Computed values

gaseous NbF5(SMe2), name: (dimethyl sulfide)pentafluoroniobium; G0W0@ωB97X-D3(BJ)//ωB97X-D3(BJ) (remark: not checked against measurements); IE of occupied level 7, numbered from the top with degenerate levels merged: 15.4 eV; IE of occupied level 8, numbered from the top with degenerate levels merged: 15.7 eV; IE of occupied level 9, numbered from the top with degenerate levels merged: 16.1 eV; IE of occupied level 10, numbered from the top with degenerate levels merged: 16.2 eV; IE of occupied level 11, numbered from the top with degenerate levels merged: 16.4 eV; IE of occupied level 12, numbered from the top with degenerate levels merged: 16.7 eV